Computed values

formula, space group, system, method, remark, result
MnPd3, "I4/mmm, no. 139", -, r²SCAN, -, density 10.39 g/cm³; energy above competing phases 15 meV/atom; cohesive energy 4.23 eV/atom; states at Fermi level 0.65 per eV per atom
Hf2ZrTiN4, "R-3m, no. 166", -, r2SCAN with the coupling to phonons, -, Sommerfeld coefficient γ in r2SCAN 11.74 mJ/(mol K²)
Cd4InO5, "I4/m, no. 87", spin-orbit: if heavy, linear response in r2SCAN, -, "electron-phonon coupling λ in r2SCAN, with any correction for spin-orbit coupling 0.27"
(210)-oriented TiTaRe2 surface, "Fm-3m, no. 225", -, r²SCAN, -, work function 4.2 eV
Cs2HfF6, "P-3m1, no. 164", -, r2SCAN0, -, formation energy -3.8 eV per atom
Hg2Ta3Se6, "P3m1, no. 156", gap: HSE06, "Meep, on PBEsol", -, mask's difference in best focus between two pitches 6.5 nm; contrast of the mask's dense lines 94.3 %
imiterite Ag2HgS2, -, -, r²SCAN, -, formation energy -0.2 eV per atom
ordered W0.5Mo0.5SeS, "P-6m2, no. 187", -, r2SCAN+rVV10, -, volume 19 Å³ per atom
BaZn2P2, "P-3m1, no. 164", -, r²SCAN, -, formation energy -0.8 eV per atom
AgCuO, "Cmme, no. 67", -, r2SCAN+U, -, formation energy -0.4 eV per atom
Cu2TiSe3, "Pmmn, no. 59", -, r2SCAN+rVV10, -, formation energy -0.7 eV per atom
Cu2MoO4, "R-3, no. 148", -, r2SCAN+U, -, shear modulus 9 GPa; Young's modulus 25 GPa
NaSnCl3, "R3c, no. 161", -, r2SCAN+rVV10, -, density 2.91 g/cm³; energy above competing phases 31 meV/atom; cohesive energy 3.27 eV/atom
Ba2CrOsO6, "Fm-3m, no. 225", "temperature: 300, mass of: Ba, mass: 40.0", "Boltzmann equation in r2SCAN, with Ba's mass set to 40", without scattering by spins, "lattice thermal conductivity along b at 300 K by the Boltzmann equation in r2SCAN, with one element's mass changed 11.49 W/(m K); lattice thermal conductivity along c at 300 K by the Boltzmann equation in r2SCAN, with one element's mass changed 11.49 W/(m K)"
PtPS, Pbcn, -, r²SCAN, -, magnetic moment 0.0 μB per atom
KBaTiTaO6, "R3m, no. 160", -, r²SCAN, -, volume 13 Å³ per atom
ScInS2, P63/mmc, -, "HSE06, with r2SCAN's spin-orbit correction", -, calculated band gap in the photodiode 0.91 eV
LaFe6Pd2TlSb24, P2, temperature: 300, Boltzmann equation in r2SCAN, -, "mean lattice thermal conductivity at 300 K by the Boltzmann equation in r2SCAN 2.12 W/(m K); lattice thermal conductivity in its worst direction at 300 K by the Boltzmann equation in r2SCAN 2.00 W/(m K); ratio of the best direction's lattice thermal conductivity to the worst's at 300 K by the Boltzmann equation in r2SCAN 1.13; mean width of the phonons, as a share of their frequency, at 300 K by the Boltzmann equation in r2SCAN 0.89 %; share of the lattice thermal conductivity that is tunnelling between modes at 300 K by the Boltzmann equation in r2SCAN 10.65 %"
ZrTi6N7, "R-3, no. 148", -, r²SCAN, -, volume 10 Å³ per atom
CaCu3O4, "Pm-3n, no. 223", -, "r2SCAN+U with independent particles and r2SCAN+U's gap, at long wavelengths", -, long-wave birefringence by independent particles 0.114; long-wave refractive index by independent particles 2.74
MgCN2, "R-3m, no. 166", -, HSE06, -, calculated least direct gap 5.96 eV
Cs2Bi2V2MoO12, "Cc, no. 9", -, r²SCAN, -, density 5.15 g/cm³; energy above competing phases 23 meV/atom; cohesive energy 5.05 eV/atom
YbNiSi2, "Cmcm, no. 63", -, r²SCAN, -, phonon-limited resistivity at 300 K 21 μΩ cm
Ca4FeV3O12, "P-1, no. 2", -, r2SCAN+U, -, volume 11 Å³ per atom